DFT results

With ωB97X-D3(BJ), we obtain for gaseous Mo(iPr)Cl5⁺ (doublet, rearranged, cation of: pentachloro(isopropyl)molybdenum) a shortest molybdenum–carbon distance of 3.734 Å and a shortest molybdenum–chlorine distance of 2.172 Å.
With ωB97X-D3(BJ), we obtain for gaseous MoCp(CO)2(NO)⁺ (doublet, cation of: dicarbonyl(cyclopentadienyl)(nitrosyl)molybdenum) a minimum Mo–C distance between central atom and ligand of 2.111 Å, a center-to-ligand d_max(Mo–C) of 2.355 Å, a Mo–N distance of 1.804 Å, an angle between two Mo–C bonds of 97 degrees, a C–Mo–Cp(centroid) of 122 degrees and a C-Mo-N bond angle (min.) of 91 degrees.
With ωB97X-D3(BJ), we obtain for gaseous Mo(C4H6)(CO)⁻ (doublet, anion of: (butadiene)(carbonyl)molybdenum) (remark: a ground state's spin is unsure) a minimum Mo–C distance between central atom and ligand of 1.871 Å, a center-to-ligand d_max(Mo–C) of 2.239 Å and a C-Mo-C4H6 angle of 103 degrees.
Calculations on gaseous MoCp(CO)2(NO) (name: dicarbonyl(cyclopentadienyl)(nitrosyl)molybdenum) with ωB97X-D3(BJ) yield a minimum Mo–C distance between central atom and ligand of 1.993 Å, a center-to-ligand d_max(Mo–C) of 2.385 Å, a Mo–N distance of 1.787 Å, an angle between two Mo–C bonds of 90 degrees, a C–Mo–Cp(centroid) of 122 degrees and an angle C-Mo-N of 91 degrees.